Calculated properties

At the r2SCANh level, Ag16Cu8P7NS32 in I-4 shows a calculated E_g (with SOC) of 1.48 eV, a volumetric mass density of 4.60 g/cm3 and a formation energy with respect to competing phases of 64 meV per atom.
At the r²SCAN level, Ba8Au5 in C2/m shows a bulk elastic modulus of 17 GPa.
According to r²SCAN, chalcopyrite CdGeAs2 has an average volume per atom of 25.2 Å^3/atom.
At the r²SCAN level, the (10-11) facet of RbBS2 in R-3c shows a γ_surf of 0.18 J/m².
According to GW (G0W0 from r2SCAN), corundum-type In2O3 in R-3c (start: r²SCAN) has a calculated energy band gap of 3.09 eV. In experiments on In2O3 (R-3c), the band gap is 3.0 eV (corundum type, approximate).
At the r²SCAN level, the (010) facet of Zn2BeO3 in Cc shows a γ_surf of 1.19 J/m².
According to r²SCAN, the (10-3) surface of La6Ir3Pd in P21/m (remark: perhaps lowered by a distortion) has a γ_surf of 0.68 J/m².
At the r²SCAN level, an isolated In impurity in Rh7Ir3 in C2/m shows an In solution enthalpy of -0.72 eV, an enthalpy of solution of In at saturation of 0.30 eV and a volume change per In solute atom of 4.7 Å3.
According to the study of a defect (r2SCAN, against HSE06's band edges, with one trapped carrier's self-interaction removed), Bi on the Si site in X2 phase Y2SiO5 has a defect formation energy E_f (E_F at midgap, most favorable chemical potentials) of 2.69 eV.
At the r²SCAN level, LaFeNi8Ge4 in I4/mcm shows a modulus of rigidity (G) of 48 GPa and a Young's modulus of 131 GPa.
According to r2SCAN+rVV10, K3SmCl6 in R3 has a bulk elastic modulus of 18 GPa.
At the an optimally tuned hybrid (PBE-based) level, La2Sn2SiO9 in C2/m shows a short-range HFX fraction α_SR (tuned) of 24.7 % and a position variance ⟨r²⟩ − ⟨r⟩² of the tuning Wannier function of 1.29 Å².